Sn3N4 in I-43d | GLLB-SC | conduction-band effective mass 0.13 m0
Al2SSe, freestanding sheet | PBE+D3(BJ) (remark: doubtful) | VBM depth below vacuum 6.08 eV
W2MoGe2Si4 in Cm | LDA (VWN) | theoretical E_g 0.00 eV
Pb2SnTiO6 in I4/m, +1% biaxial strain in the (100) plane | PET-MAD-S 1.6 (machine-learned potential) | mean atomic volume 13.0 Å³ per atom
orthorhombic Nb2O6SrTa in Amm2, -2% equibiaxial strain in (100) | LDA | theoretical E_g 0.00 eV
monoclinic HfO6Zr2 in C2, uniaxial [100] strain of +2.4%, laterally clamped | PBE0@PBE (remark: doubtful: the pseudopotential, basis or grid may have caused an error) | theoretical E_g (direct) 6.929 eV
paraelectric SbSI in Pnma, +2.4% uniaxial strain along [010] | r2SCAN+rVV10 | conduction-band effective mass 0.36 m0
hexagonal HgMn4Pb in P-6m2 | MACE-MPA-0 (machine-learned potential) (remark: not the ground state) | elastic stiffness c44 23.04 GPa
tetragonal AuSe2Tl in I-4m2, -1% equibiaxial strain in (001) | r2SCAN | density of states N(E) averaged over approximately E_F ± 0.2 eV 0.716 states/eV per atom | ⟨v_F⟩ 4.055 10⁵ m/s | ΔE vs. the undeformed cell 0.568 meV per atom | mean in-plane stress σ_∥ (positive = tensile) -0.322 GPa
orthorhombic AlAs3Ga2 in Imm2, -0.8% equibiaxial strain in (001) | PET-OMat-S (machine-learned potential) | ΔE vs. the undeformed cell 1.017 meV per atom | mean in-plane stress σ_∥ (positive = tensile) -0.856 GPa
trigonal MoS4Sn in P3m1 | PBEsol | density of states N(E) averaged over approximately E_F ± 0.2 eV 0.224 states/eV per atom
In2SSe2 in P-3m1, +2% biaxial strain in the (0001) plane, other dimensions held | HSE06 | theoretical E_g 0.79 eV